{"formula": "Bi2TiZr3P2", "sg": "P3m1", "xc": "SevenNet-l3i5 (machine-learned potential)", "bulk modulus B_0 [GPa]": 102}
{"formula": "Fe4V3NbSb4", "sg": "P-43m", "xc": "PBEsol", "bulk modulus B_0 [GPa]": 179}
{"formula": "Au4K4SeS3", "sg": "Pm", "xc": "PET-MAD-S 1.6 (machine-learned potential)", "bulk modulus B_0 [GPa]": 13}
{"formula": "Ag3Ni2Zr", "sg": "P6/mmm", "xc": "PET-OMat-S (machine-learned potential)", "bulk modulus B_0 [GPa]": 121}
{"formula": "Ir2CaO6", "sg": "P-31m", "xc": "PBEsol", "bulk modulus B_0 [GPa]": 103}
{"formula": "CdSr2B2O6", "sg": "C2/m", "xc": "PBEsol", "bulk modulus B_0 [GPa]": 102}
{"formula": "Ca2ZrTiO6", "sg": "C2/m", "xc": "PBEsol", "bulk modulus B_0 [GPa]": 175}
{"formula": "Al5N2As2Sb", "sg": "R3m", "xc": "PET-OMAD-S (machine-learned potential)", "bulk modulus B_0 [GPa]": 83}
{"formula": "Mo3AlV4", "sg": "Fmmm", "xc": "SevenNet-0 (machine-learned potential)", "bulk modulus B_0 [GPa]": 194}
{"formula": "Ni3Zn2Si", "sg": "R-3m", "xc": "PET-OMat-S (machine-learned potential)", "bulk modulus B_0 [GPa]": 150}
{"formula": "GaAl3PAsSb2", "sg": "Amm2", "xc": "PBEsol", "bulk modulus B_0 [GPa]": 63}
{"formula": "SnSc2Mg", "sg": "P4/mmm", "xc": "PBEsol", "bulk modulus B_0 [GPa]": 68}
{"formula": "Hg6S2Te3Se", "sg": "P1", "xc": "PBEsol", "bulk modulus B_0 [GPa]": 48}
{"formula": "HfPd2P2", "sg": "P-3m1", "xc": "PBEsol", "bulk modulus B_0 [GPa]": 166}
{"formula": "BaCaZn2In2", "sg": "P-3m1", "xc": "HSE06", "bulk modulus B_0 [GPa]": 38}
{"formula": "TiAg2Cs2S4", "sg": "C222", "xc": "PBEsol", "bulk modulus B_0 [GPa]": 28}
{"formula": "ReNi5", "sg": "Cmmm", "xc": "MACE-MPA-0 (machine-learned potential)", "bulk modulus B_0 [GPa]": 231}
{"formula": "In2CuAsS2", "sg": "I-4m2", "xc": "PBEsol", "bulk modulus B_0 [GPa]": 67}
{"formula": "MgSr4O5", "sg": "I4/mmm", "xc": "MACE-MPA-0 (machine-learned potential)", "bulk modulus B_0 [GPa]": 85}
{"formula": "HgCuAgSiS4", "sg": "I-4", "xc": "PET-OMat-S (machine-learned potential)", "bulk modulus B_0 [GPa]": 63}
{"formula": "PtBa3O4", "sg": "I4/mmm", "xc": "PBEsol", "bulk modulus B_0 [GPa]": 93}
{"formula": "CsSrH2F", "sg": "P4/mmm", "xc": "PBEsol", "bulk modulus B_0 [GPa]": 27}
{"formula": "VAsP", "sg": "C2/m", "xc": "PET-OMAD-S (machine-learned potential)", "bulk modulus B_0 [GPa]": 139}
{"formula": "AlGa2Ti", "sg": "I-4m2", "xc": "HSE06", "bulk modulus B_0 [GPa]": 115}